First-principles data

## amorphous SiO₂ with a surface OH density of 4.1 nm⁻², band of the C-C stretch of CH bonded to two C and Ru (mixed with the bend of CH bonded to two C and Ru; 3 modes per cell) at the reacting site before the step O-H* + O-Ru(EtCp)* → (O)2Ru* + EtCpH (earlier: Ru(EtCp)(dmpd) binds at O-H and loses dmpd as Hdmpd; dmpd = 2,4-dimethylpentadienyl), 1.5 nm² cell
GGA-PBEsol results
remark: one small patch, and a learned potential made the glass
mean length of the stretching bonds: 1.438 Å